First-principles data

Formula, Symmetry, Theory, Remark, Result, experiment
PbGeCSi, Pm, PBEsol, doubtful, electronic DOS in a window of about ±0.2 eV centered on the Fermi energy 0.208 states/eV per atom, -
MnO, R-3m, r²SCAN, -, largest on-site spin moment 4.445 Bohr magnetons, "ordered moment 4.7 μB (NaCl type, rhombohedrally distorted, for Mn)"
Ni2Pt2SiGe3, Pm, r²SCAN, -, electronic DOS in a window of about ±0.2 eV centered on the Fermi energy 0.338 states/eV per atom, -
SnGeSi, P3m1, r²SCAN, -, mean atomic volume 26 A^3/atom, -